TiSn2SSe5 (P3m1), +3% uniaxial strain along [11-20]
functional: rev-vdW-DF2
energy relative to the unstrained cell: 5.423 meV/atom
uniaxial stress, positive in tension: 2.518 GPa

IrAsI, two-dimensional structure, +1.5% biaxial strain in its plane
functional: PET-OMat-S (machine-learned potential)
energy relative to the unstrained cell: 4.297 meV/atom
mean in-plane stress, positive in tension: 1.016 N/m

ScBiO3 (Pnma), +3% uniaxial strain along [100]
functional: SevenNet-l3i5 (machine-learned potential)
energy relative to the unstrained cell: 6.214 meV/atom
uniaxial stress, positive in tension: 5.003 GPa

PtTiSi2 (Pmmm), -3.6% uniaxial strain along [010], other dimensions held
functional: PET-OMat-S (machine-learned potential)
energy relative to the unstrained cell: 12.38 meV/atom
uniaxial stress, positive in tension: -7.837 GPa

klockmannite CuSe (P63/mmc), -1.6% biaxial strain in the (0001) plane
functional: PET-OMat-S (machine-learned potential)
energy relative to the unstrained cell: 6.279 meV/atom
mean in-plane stress, positive in tension: -3.200 GPa

α-GaN, +2% biaxial strain in the (0001) plane
functional: Stillinger-Weber (force field)
energy relative to the unstrained cell: 11.54 meV/atom
mean in-plane stress, positive in tension: 7.906 GPa

BiAsO4 (I41/a), -1% biaxial strain in the (001) plane
functional: PET-MAD-S 1.6+D3(BJ) (machine-learned potential)
energy relative to the unstrained cell: 2.210 meV/atom
mean in-plane stress, positive in tension: -2.883 GPa

W3S4Se2, two-dimensional structure, -1.5% uniaxial strain along a shortest lattice vector
functional: PET-OMAD-S (machine-learned potential)
energy relative to the unstrained cell: 2.485 meV/atom
uniaxial stress, positive in tension: -1.899 N/m

W2SSe3 (P2/m), -1% biaxial strain in the (001) plane
functional: PBE+D3(BJ)
energy relative to the unstrained cell: 3.150 meV/atom
mean in-plane stress, positive in tension: -2.576 GPa

NbTaO5 (Pmn21), +3% uniaxial strain along [001]
functional: PET-MAD-S 1.6 (machine-learned potential)
energy relative to the unstrained cell: 8.030 meV/atom
uniaxial stress, positive in tension: 6.075 GPa

corundum-type In2O3 (R-3c), +2% biaxial strain in the (0001) plane
functional: PBE
energy relative to the unstrained cell: 9.050 meV/atom
mean in-plane stress, positive in tension: 5.577 GPa

La2O2Te (I4/mmm), +2% biaxial strain in the (001) plane
functional: PET-OMat-S (machine-learned potential)
energy relative to the unstrained cell: 10.00 meV/atom
mean in-plane stress, positive in tension: 3.310 GPa

VTaN2 (P-6), +0.75% uniaxial strain along [1-100]
functional: PET-OMAD-S (machine-learned potential)
energy relative to the unstrained cell: 0.608 meV/atom
uniaxial stress, positive in tension: 2.634 GPa

rutile GeO2 (P42/mnm), +1.6% uniaxial strain along [100]
functional: rigid-ion Morse (force field)
energy relative to the unstrained cell: 2.466 meV/atom
uniaxial stress, positive in tension: 5.241 GPa

Rh3MoZr2 (R-3m), -3% biaxial strain in the (0001) plane
functional: PET-OMat-S (machine-learned potential)
energy relative to the unstrained cell: 31.41 meV/atom
mean in-plane stress, positive in tension: -10.29 GPa

Pb2MgS2Se (Imm2), -3% biaxial strain in the (001) plane
functional: PBEsol
energy relative to the unstrained cell: 16.10 meV/atom
mean in-plane stress, positive in tension: -3.668 GPa

Ni2GeSi (P21), +2.4% biaxial strain in the (001) plane, other dimensions held
functional: MACE-MPA-0 (machine-learned potential)
energy relative to the unstrained cell: 13.32 meV/atom
mean in-plane stress, positive in tension: 6.766 GPa

beta-Si3N4, -1.6% biaxial strain in the (10-10) plane
functional: non-SCC DFTB (tight binding)
energy relative to the unstrained cell: 8.400 meV/atom
mean in-plane stress, positive in tension: -8.109 GPa

SrCaO4 (I422), +3% uniaxial strain along [001]
functional: optB86b-vdW
energy relative to the unstrained cell: 7.087 meV/atom
uniaxial stress, positive in tension: 6.405 GPa

Pt5NiGe2Si2 (Cm), -3% biaxial strain in the (001) plane, other dimensions held
functional: PBE
remark: doubtful: it includes the strain energy of another functional's geometry
energy relative to the unstrained cell: 111.3 meV/atom

GeBi2Se2Te2, sheet, +2% uniaxial strain in its plane, at right angles to a shortest lattice vector, other dimensions held
functional: PBE
energy relative to the unstrained cell: 2.085 meV/atom
uniaxial stress, positive in tension: 1.584 N/m

SnGeBi4Te8, two-dimensional structure, -1% uniaxial strain along a shortest lattice vector
functional: PBEsol
energy relative to the unstrained cell: 0.612 meV/atom
uniaxial stress, positive in tension: -0.779 N/m

GaIn3Te2Se2 (F222), -2% uniaxial strain along [001]
functional: WC
energy relative to the unstrained cell: 1.556 meV/atom
uniaxial stress, positive in tension: -0.928 GPa

CdZnO2 (P3m1), +1.5% biaxial strain in the (10-10) plane, other dimensions held
functional: revPBE+D3
energy relative to the unstrained cell: 4.705 meV/atom
mean in-plane stress, positive in tension: 3.331 GPa